Simulation summary

Formula & Space group & Functional & Heat of formation [eV atom⁻¹] \\
\hline
IInMgTe2 & P2/m & DFT-PBEsol & -0.44 \\
HfN4Zr3 & C2/m & DFT-PBEsol & -1.92 \\